r2SCAN run on Yb2Pd2In in #127, neutral Yb vacancy (VYb), 40-atom supercell finished: mean outward shift of the defect site's first shell of neighbours = -0.089 Å, largest shift of a host atom = 0.200 Å
LDA run on Ba2MgBi2 in #36, (110) surface, film thickness 14.4 Å finished: calculated band gap = 0.60 eV
PBEsol run on ordered Sc0.375Ga0.375Al0.25N in #81, neutral Ga antisite on the Sc site (GaSc) (site 1 of 2), pure-element reservoirs, 32-atom supercell finished: defect formation energy = 2.10 eV
r2SCAN run on ScPd5Si in #123, Pb-on-Si substitution (PbSi), 1-in-4 replacement finished: density of states within about 0.4 eV of the Fermi level = 0.210 states/eV per atom
PBEsol run on CsKLiAlH6 in #216 (remark: doubtful: the cell and its end members may not have kept one structure) finished: energy of mixing from K2LiAlH6 and Cs2LiAlH6 in the Fm-3m structure = 14.71 meV/atom
rev-vdW-DF2 run on WC-type MoC, Al-on-Mo substitution (AlMo), 1-in-18 replacement (remark: doubtful: it includes the strain energy of another functional's geometry) finished: substitution energy = 2.81 eV
HSE06 run on Ga2BP3 in #156, (11-20) surface, film thickness 3.6 Å finished: ionization energy = 6.19 eV
HSE06 run on RbAuHgS2 in #2, Se-on-S substitution (SeS), 1-in-12 replacement finished: calculated widest gap near the Fermi level = 2.341 eV, calculated gap between filled and empty levels = 2.341 eV
PBEsol+D3(BJ) run on Ga3AlBAs5 in Imm2, (100) surface, 7.7 Å film finished: electron affinity = 4.40 eV
HSE03 run on SrRhZn in P4/nmm, (100) surface, 6.7 Å film finished: calculated band gap = 0.00 eV
HSE12 run on FeOBr in #13, neutral O vacancy (VO), 24-atom supercell (remark: doubtful) finished: calculated widest gap near the Fermi level = 1.780 eV
HSE06 run on α-Sr2VO4 in I4/mmm, Nb substituting for V, 1 in 5 finished: net spin moment of the cell = 5 μB, largest spin moment on one atom = 1.022 μB
r2SCAN run on Rb4CuSi2O7 in #2, neutral O vacancy (VO) (site 3 of 4), 28-atom supercell finished: net spin moment of the cell = 2 μB, largest spin moment on one atom = 0.620 μB
r2SCAN run on HoB12 in #225, (001) surface, film thickness 3.7 Å finished: net moment = 0.22 μB/atom
r2SCAN run on CuSnBiSe3 in #11, neutral Cu antisite on the Sn site (CuSn), 24-atom supercell finished: mean outward shift of the defect site's first shell of neighbours = -0.006 Å, largest shift of a host atom = 0.333 Å
rVV10 run on In3BiSb2S6 in #8 finished: energy of formation = -0.43 eV/atom
PBEsol run on LiMoS2 in #2, neutral S vacancy (VS) (site 2 of 4), pure-element reservoirs, 32-atom supercell finished: defect formation energy = 3.87 eV
r2SCAN+SOC run on Cu9Zn2Ge in #123, neutral Ge antisite on the Cu site (GeCu) (site 3 of 4), pure-element reservoirs, 48-atom supercell (remark: doubtful: it includes the strain energy of another functional's geometry) finished: defect formation energy = 0.52 eV
LDA run on Hf3Si2 in P4/mbm, (100) surface, 17.4 Å film finished: density of states within about 0.2 eV of the Fermi level = 0.811 states/eV per atom
HSE06 run on Ta2Nb5, thin (0001)-oriented layer, slab thickness ca. 13 Å, Miller indices {111} in the underlying cubic lattice, V substitution at the outermost Ta positions (remark: doubtful: the result may owe much to the strain of another method's geometry) finished: work function = 4.12 eV
OFR2 run on MoPd9Ag2 in P4/mmm finished: density of states within about 0.4 eV of the Fermi level = 0.979 states/eV per atom
HSE12 run on RhPt2Ga2 in P-3m1, (11-20) surface, 8.2 Å film (remark: doubtful: it includes the strain energy of another functional's geometry) finished: surface energy = 1.66 J/m2
HSEsol run on HfTiSe3Te in P21/m, V substituting for Ti, 1 in 4 finished: net spin moment of the cell = 1.938 μB, largest spin moment on one atom = 1.914 μB
r2SCAN run on CsLuTe2 in #166, (11-20) surface, film thickness 6.6 Å finished: calculated smallest direct gap = 1.490 eV
HSEsol run on PdPtCuAl in #69 finished: longitudinal speed of sound in a polycrystal = 4.967 km/s, transverse speed of sound in a polycrystal = 2.463 km/s, elastic Debye temperature = 346.9 K
WC run on ZrCu5 in #191, neutral Cu vacancy (VCu) (8-fold site), 36-atom supercell, Cu-rich conditions (remark: doubtful: it includes the strain energy of another functional's geometry) finished: defect formation energy = 1.24 eV
r2SCAN run on SrHI, S substituting for I in a sheet, 1 in 8 finished: substitution energy = 1.93 eV
r2SCAN+D3(BJ)-ATM+SOC run on Sc2AsTe in #12 finished: calculated band gap = 0.00 eV
HSE12 run on BiIn3Se6 in #11, (010) surface, film thickness 8.3 Å finished: electron affinity = 3.90 eV
MS-B86bl run on Ir4Ni in #166, Ag-on-Ni substitution (AgNi), 1-in-7 replacement finished: density of states within about 0.4 eV of the Fermi level = 1.046 states/eV per atom
HSE06 run on ordered Mg0.5Zn0.5Se in #31, (100) surface, film thickness 6.1 Å finished: ionization energy = 6.47 eV
GFN1-xTB (tight binding) run on Al3Ga2NP4 in #1 finished: longitudinal speed of sound in a polycrystal = 6.436 km/s, transverse speed of sound in a polycrystal = 3.618 km/s, elastic Debye temperature = 444.2 K